With evGW0@r2SCAN, we obtain for Ga3BP4 in R3m a computed energy band gap of 1.69 eV.
With LDA, we obtain for Sr2CuZn in Amm2, No. 38 a volume of 26.4 Å³ per atom.
With SCAN, we obtain for CrFe4 in I4/mmm (remark: doubtful) a net spin moment of 1.61 Bohr magnetons per atom.
With LDA+SOC, we obtain for Ge3S2Se2Te2 in P3m1, No. 156 an average DOS within approximately ±0.2 eV of the Fermi level of 0.503 states/eV per atom.